First-principles data

polar orthorhombic (Pca21) ZrO2 with Sc on 9.38% of the cation sites and V on 9.38% of the cation sites, stress-free, one quasi-random Zr26Sc3V3O64 cell, uniform polarization reversal through the tetragonal structure | r2SCAN+rVV10 | average volume per cation in the transition-state structure: 33.42 Å^3 | calculated band gap (at the transition state): 2.3 eV
fluorinated (-111) surface of monoclinic HfO2 with 18.3 F atoms per nm², N atom (bonded to 2 C and Si) of intact adsorbed SiH3(NiPr2), adsorbate coverage of 0.76 per nm² | HSE06 ΔSCF on r2SCAN+rVV10 geometries (remark: its lab check passed, but had no case like this; the surface is metastable, as it has a lower form; a bond of the surface opens) | binding energy E_b of the nitrogen 1s level with respect to the vacuum level of the surface without adsorbates (calibrated to one measured line): 403.89 eV
wurtzite GaN, In-F pair (In_Ga–F_N), charge +1, spin 1/2, about Cs symmetry, nucleus: Ga with 4 N at 1.93 to 1.99 Å, 5.23 Å from the atom with the most spin | HSE06 (remark: this charge is never the stable one; the isotropic part lacks core polarization) | smallest-magnitude principal value of the ⁶⁹Ga hyperfine tensor: 22.4 MHz | gallium-69 hyperfine parameter along the principal axis of second-strongest coupling: 22.5 MHz | largest-magnitude principal value of the ⁶⁹Ga hyperfine tensor: 27.1 MHz
reaction of HF with SiH2(OH)2 in water to give SiHF(OH)2 and H2, non-ionized species at 1 mol·L⁻¹ in pure water, solvent not modeled explicitly | PBE0-D3(BJ)/SMD//B3LYP-D4 (remark: checked against only a few measurements; the continuum hydrates HF too weakly) | free-energy change ΔG from reactants to products at 25 °C: -118.6 kJ/mol